Simulation summary

| Compound | Symmetry | Case | Functional | Result |
|---|---|---|---|---|
| Ir1 Na3 O4 | Cmmm, #65 | 300 K | r2SCAN meta-GGA | median v$_{g}$ (heat carriers, lowest-κ direction) 2.0 km s⁻¹; median relaxation time τ of the heat carriers in the most thermally resistive direction 8.4 ps |
| Ag3 Nb1 S4 | P-43m, #215 | n-type conduction | HSE06 + spin-orbit coupling | thermoelectric power (TEP) at 300 K with doping of 1e+18 per cubic centimetre -631 μV K⁻¹; thermoelectric power (TEP) at 300 K with doping of 1e+19 per cubic centimetre -433 μV K⁻¹; thermoelectric power (TEP) at 300 K with doping of 1e+20 per cubic centimetre -240 μV K⁻¹; thermoelectric power (TEP) at 300 K with doping of 1e+21 per cubic centimetre -85 μV K⁻¹ |
| Li7NbO6 | R3 | - | r2SCAN meta-GGA | V/N 9 Å³/atom |
| Ir1 Si3 Y1 | I4mm, #107 | - | PBEsol + spin-orbit coupling | superconducting gap Δ 0.032 meV; London magnetic penetration depth 60 nm; coherence length ξ 2900 nm; γ (with electron-phonon mass enhancement) 4.1 mJ/(K² mol of formula units); N_↑(E$_{F}$) + N_↓(E$_{F}$) 0.26 per eV per atom; plasma energy ħω_p 3.9 eV |
| As1 Ge1 P1 Zn1 | Cc, #9 | n-type conduction | HSE06 + spin-orbit coupling | highest power factor normalised by the relaxation time at 300 K 21 ×10¹⁰ W/(m K² s); highest power factor normalised by the relaxation time at 600 K 69 ×10¹⁰ W/(m K² s); highest power factor normalised by the relaxation time at 900 K 120 ×10¹⁰ W/(m K² s) |
| cubic CaTa$_{2}$O$_{6}$ | - | - | r2SCAN meta-GGA | shortest Ta–O bond length 1.97 angstrom; shortest Ca–O bond length 2.35 angstrom |
| Mo2 S1 Se3 | P3m1, #156 | - | HSE06 + spin-orbit coupling | electrical conductivity per relaxation time σ/τ of the undoped material at 600 K 6.1e-05 ×10¹⁸ per Ω m s; electrical conductivity per relaxation time σ/τ of the undoped material at 900 K 0.0053 ×10¹⁸ per Ω m s |
| Be1 Cd1 Te2 | Pna2$_{1}$, #33 | - | r2SCAN+rVV10 | energy above the convex hull 18 meV per atom; cohesive energy E$_{c}$ 3.03 eV atom⁻¹; theoretical density 5.63 g/cm^3; formation energy per atom including spin-orbit coupling -0.462 eV atom⁻¹ |
| La1 O9 Sb3 | Cmcm, #63 | - | r2SCAN meta-GGA | RMS atomic displacement (O, a axis, 298 K) 0.091 angstrom; rms displacement of O along the b axis at 298 K 0.077 angstrom; O c-axis RMS displacement at 298 K 0.078 angstrom |
| Hg1 P2 | Pna2$_{1}$, #33 | - | r2SCAN meta-GGA | cohesive energy E$_{c}$ 2.42 eV atom⁻¹; theoretical density 6.30 g/cm^3; formation energy per atom including spin-orbit coupling -0.036 eV atom⁻¹ |
| Cd1 S3 Zn2 | Cc, #9 | - | r2SCAN meta-GGA | energy above the convex hull 10 meV per atom; cohesive energy E$_{c}$ 3.06 eV atom⁻¹; theoretical density 4.40 g/cm^3 |
| m-LaVO$_{4}$ | - | 600 K | r2SCAN meta-GGA | phonon thermal conductivity 1.5 W/m·K; isotope-pure lattice thermal conductivity (LTC) 1.5 W/m·K; phonon thermal conductivity for a grain size of 100 nm 1.4 W/m·K; lattice thermal diffusivity 0.54 mm²/s; constant-volume volumetric heat capacity ρc_v 2.72 MJ/(m³ K); heat-capacity-weighted anharmonic phonon linewidth as a percentage of frequency 6.2 |